Within r2SCAN ΔSCF on HSE06 geometries, a Si atom (bonded to 4 Si at 2.35 to 2.42 Å; 1.3 Å from the defect's centre; 0.5 Å into the Si from the interface) at an O vacancy (charge 0; 0.6 Å into the amorphous SiO2 from the interface) in a stack of SiO2-covered Si(110) (remark: atoms' shifts narrowly missed their lab check; one small model of the interface; the frozen core made Si's shifts 12% too large in test molecules) is found to have a Si 2p CLS vs. the average BE inside defect-free Si of 0.04 eV.
The S_Si-Al_Si associate in Si-I (charge +1, atom: Si with 3 Si at 2.35 to 2.37 Å and 1 S at 2.39 Å, 2.4 Å from the defect) was studied in PBEsol ΔSCF on r2SCAN geometries (remark: such values missed their lab check; one k-point can split like atoms by about 0.3 eV; the frozen core may make Si's shifts 10 to 20% too large; less sure, as charge may have moved towards the hole), where its Si 2p XPS chemical shift relative to the defect-free host equals 1.14 eV.
Within r2SCAN ΔSCF on HSE06 geometries, a Si atom (bonded to 3 O at 1.61 to 1.65 Å and 1 Si at 2.53 Å; 1.4 Å from the defect's centre; 4.7 Å into the amorphous SiO2 from the interface at the Si face (0001) of 4H-SiC) at an O vacancy (charge 0; 5.4 Å into the amorphous SiO2 from the interface at the Si face (0001) of 4H-SiC) in a stack of N-incorporated SiO2 on the polar surfaces of 4H-SiC (remark: atoms' shifts narrowly missed their lab check; one small model of the interface; the frozen core made Si's shifts 12% too large in test molecules) is found to have a Si 2p core-level shift relative to the same atom in the defect-free structure of -0.67 eV.